Computed values

formula & symmetry & system & theory & remark & result \\
\hline
bismuth oxyiodate & Pca2$_1$ & - & r2SCAN+rVV10 and r2SCAN & signs depend on the cell's orientation & piezoelectric coefficient e15 1.17 C m⁻²; piezoelectric coefficient e24 0.06 C m⁻²; piezoelectric coefficient e31 1.48 C m⁻²; piezoelectric coefficient e32 0.86 C m⁻²; piezoelectric coefficient e33 2.65 C m⁻² \\
Mg$_2$MnIn$_3$S$_8$ & C2/m & T = 600 K & r²SCAN & - & frequency at which the normalised accumulated lattice thermal conductivity for 100 nm crystallites reaches 50% 48 cm⁻¹; frequency at which the normalised accumulated lattice thermal conductivity for 100 nm crystallites reaches 90% 169 cm⁻¹ \\
scheelite-type thorium germanate & - & T = 600 K & r²SCAN & - & a-axis lattice thermal conductivity 4.6 W/m·K; lattice contribution to the b-axis thermal conductivity 4.6 W/m·K; phonon thermal conductivity parallel to c 3.9 W/m·K \\
VSbO4 & I41md & at 300 K & r²SCAN & - & a-axis lattice thermal conductivity 29 W/m·K; lattice contribution to the b-axis thermal conductivity 29 W/m·K; phonon thermal conductivity parallel to c 35 W/m·K \\